Calculations on SrGe2VO6 (C2/c) (element: V) with r2SCAN+U yield a V EFG V_zz of -0.35 10²¹ V/m², an EFG asymmetry parameter η at V of 0.95, a ⁵¹V nuclear quadrupole coupling constant (C_Q) of 0.44 MHz and a highest ν_NQR(⁵¹V) of 0.09 MHz.